HSE06 run on rock salt magnesium monoxide, vacancy–Al defect pair (VMg–AlMg), charge 0, spin 1/2, about Cs symmetry, nucleus: O with 5 Mg at 2.00 to 2.07 Å, 3.05 Å from the atom with the most spin, mean of 2 alike (remark: HSE06, which gave the structure, may spread the hole too far; its structure isn't quite that of the measured centre) finished: oxygen-17 hyperfine interaction tensor eigenvalue closest to zero = 2.32 MHz, oxygen-17 hyperfine interaction tensor eigenvalue with the middle absolute value = 2.33 MHz, ¹⁷O principal hyperfine coupling constant (largest in magnitude) = -16.0 MHz, core correction A_1c to the ¹⁷O Fermi-contact hyperfine coupling = 4.99 MHz